Computed values

| compound | space group | system | functional | remark | result |
|---|---|---|---|---|---|
| Ti-Pd-Sn compound Ti2Pd2Sn | R-3m, no. 166 | (0001) facet, 4.7 Å slab | r²SCAN+SOC | - | surface formation energy 1.72 J m⁻² |
| TiCo2Al | - | (100) film, about 9 Å thick (on the ordered crystal's own axes) | vdW-DF-C09 | doubtful: the cells may be in different spin or electronic states, so their differences needn't come from the stated change | E_vac − EF 4.08 eV |
| YLu2Sc3Pd6 | Immm | - | GGA-PBEsol | - | cell volume per atom 18.7 Å³ per atom |
| Fe-Pd-Ni compound Fe2Pd4Ni5 | C2/m, no. 12 | - | GGA-PBEsol | - | net magnetic moment μ 0.93 μB/atom |
| A15 Ti3Ir | - | substitutional Pd impurity at the Ti site (Pd_Ti), on 1 of 24 sublattice sites | r²SCAN | - | a 4.989 angstrom; doped-site bond distance d_avg, averaged over the 14 nearest neighbours 2.894 angstrom; relative change in mean atomic volume -0.420 % |
| TaNb3P4 (tantalum niobium phosphide) | Cm, no. 8 | neutral Ta antisite on the Nb site (Ta_Nb) (site 2 of 3), 24 atoms/cell | r²SCAN | - | average outward relaxation of the first-neighbor shell around the defect -0.003 angstrom; max. displacement of host atoms 0.005 angstrom |
| PbSnSeTe | P2/m, no. 10 | neutral Te antisite on the Sn site (Te_Sn), relative to the pure elements, supercell of 32 atoms | GGA-PBEsol | doubtful | E_f 1.28 eV |
| TiCrC (titanium chromium carbide) | R3m, no. 160 | (11-20) facet, 7.4 Å slab | WC | doubtful: it includes the strain energy of another functional's geometry | surface formation energy 3.09 J m⁻² |
| RbRuCl6 | R-3m | O substituting for Cl, 1 in 24 | r²SCAN | - | a 9.431 angstrom; lattice parameter c 8.507 angstrom; average distance from the dopant atom to the nearest neighboring atom 1.655 angstrom; relative change in mean atomic volume -0.998 % |
| Ba-Bi compound Ba2Bi | I4/mmm, no. 139 | substitutional Sn impurity at the Bi site (Sn_Bi), Sn doping level: 25% | DFT-LDA | - | N(E) within ~0.4 eV of EF 0.570 states/eV per atom |
| MnFeCoPd | P4mm | - | r²SCAN | doubtful: it relaxed to a cell whose proportions differ from the given one's by over 8% | net magnetic moment μ 2.22 μB/atom |
| Mg-Cu-Zn compound Mg4CuZn | - | slab model of the (100) surface, ca. 13 Å thick | r²SCAN | - | N(E) within ~0.2 eV of EF 0.406 states/eV per atom |
| Sr-Mg-Cu compound SrMgCu10 | Pmmm, no. 47 | neutral native Cu interstitial (Cu_i), relative to the pure elements, supercell of 24 atoms | MS-PBEl | doubtful: it includes the strain energy of another functional's geometry | E_f 0.20 eV |
| TaNbV2O10 (tantalum niobium vanadium oxide) | P1, no. 1 | neutral O vacancy (Vac_O) (site 1 of 10), relative to the pure elements, supercell of 28 atoms | HSE | - | E_f 0.71 eV |
| V-Ga-Al compound V5GaAl2 | I4/mmm, no. 139 | - | HSE | - | theoretical band gap 0.00 eV |
| Zr-Ni-Bi compound Zr4NiBi2 | I4/mcm, no. 140 | (101) facet, 11.5 Å slab | HSE | doubtful: it includes the strain energy of another functional's geometry | surface formation energy 1.43 J m⁻² |